BaCu2O4 (Cmmm) / HSE06 hybrid DFT / computed band gap: 2.7 eV
Li2CdGeS4 (I-4) / G0W0 with spin-orbit coupling / computed band gap: 4.4 eV [measured: Li2CdGeS4 (Pmn21): optical gap 3.1 eV (diffuse-reflectance spectroscopy)]
CsNbWO5F2 (P21) / HSE06 hybrid DFT / computed band gap: 3.6 eV
SrCaBe4Al4N8 (P4/m) / r2SCAN meta-GGA / computed band gap: 3.4 eV
SnAs2 (Pa-3) / HSE06 hybrid DFT / computed band gap: 0.0 eV
LaZnPO (P4/nmm) / HSE06 hybrid DFT / computed band gap: 1.4 eV [measured: band gap 1.5 eV (approximate)]
Li5GeS2 (P-3m1) / r2SCANh / computed band gap: 1.6 eV
ScGeS3 (R-3) / r2SCAN meta-GGA / computed band gap: 1.4 eV